Simulation summary

trigonal In₂AlAs₂Sb (P3m1) by DFT (PBEsol) -> lowest Γ-point phonon frequency excluding acoustic modes (imaginary reported as negative) 33.97 cm⁻¹
hexagonal Ti₄GaSn (P6̄m2), -4.5% biaxial strain in the (11-20) plane by DFT (PBEsol) -> lowest Γ-point phonon frequency excluding acoustic modes (imaginary reported as negative) 93.25 cm⁻¹
trigonal ZrTaAlC (P3̄m1) by PET-MAD-S 1.6 (machine-learned potential) -> lowest Γ-point phonon frequency excluding acoustic modes (imaginary reported as negative) 70.80 cm⁻¹
cubic TiOs₂Ge (Fm3̄m) by r2SCAN meta-GGA -> lowest Γ-point phonon frequency excluding acoustic modes (imaginary reported as negative) 188.2 cm⁻¹
tetragonal Ba₄CaTe₅ (I4/mmm) by HSE06 hybrid DFT -> lowest Γ-point phonon frequency excluding acoustic modes (imaginary reported as negative) 26.74 cm⁻¹
BaS2 (Immm) by AM05 -> lowest Γ-point phonon frequency excluding acoustic modes (imaginary reported as negative) 93.60 cm⁻¹
trigonal VMoSe₃Te (P3m1) by rVV10 -> lowest Γ-point phonon frequency excluding acoustic modes (imaginary reported as negative) 23.36 cm⁻¹
orthorhombic Mn₂SnS₄ (Cmmm), +1.5% shear strain between [010] and [100] by HSE06 hybrid DFT -> lowest Γ-point phonon frequency excluding acoustic modes (imaginary reported as negative) 73.47 cm⁻¹
tetragonal Sc₃FeRh₂ (P4/mmm) by r2SCAN meta-GGA (remark: doubtful) -> lowest Γ-point phonon frequency excluding acoustic modes (imaginary reported as negative) 93.89 cm⁻¹
Ti2HgCl4 (C2/m) by PET-OMAD-S+D3(BJ) (machine-learned potential) -> lowest Γ-point phonon frequency excluding acoustic modes (imaginary reported as negative) 15.24 cm⁻¹
rhombohedral CaLa₂VO₆ (R3̄) by DFT (PBEsol) -> lowest Γ-point phonon frequency excluding acoustic modes (imaginary reported as negative) 92.03 cm⁻¹
trigonal Mg₂SnO₄ (P3̄m1) by r2SCAN meta-GGA -> lowest Γ-point phonon frequency excluding acoustic modes (imaginary reported as negative) -45.39 cm⁻¹, average high-frequency dielectric constant 3.404, orientationally averaged refractive index in the long-wavelength limit 1.845, Δn (n_e − n_o) 0.092
rhombohedral Mg₂Zn₃S₃Te₂ (R3m) by DFT (PBEsol) -> lowest Γ-point phonon frequency excluding acoustic modes (imaginary reported as negative) 27.47 cm⁻¹, direction-averaged lattice contribution to the thermal conductivity at 300 K 5.118 W m-1 K-1, κ_ph(300 K) perpendicular to the c axis 6.315 W m-1 K-1, lattice thermal conductivity (κ_xx + κ_yy + κ_zz)/3 at 300 K with one isotope per element 5.297 W m-1 K-1
triclinic Mo₃WO₁₂ (P1), +3% biaxial strain in the (001) plane by DFT (PBEsol) -> lowest Γ-point phonon frequency excluding acoustic modes (imaginary reported as negative) 32.36 cm⁻¹, average high-frequency dielectric constant 6.099, orientationally averaged refractive index in the long-wavelength limit 2.470
tetragonal Ba₄MnZn₃Ge₄ (I4̄2m) by PET-OMat-S (machine-learned potential) -> lowest Γ-point phonon frequency excluding acoustic modes (imaginary reported as negative) 60.54 cm⁻¹
tetragonal K₂SbO₃F (I4mm) by DFT (PBEsol) -> lowest Γ-point phonon frequency excluding acoustic modes (imaginary reported as negative) 126.1 cm⁻¹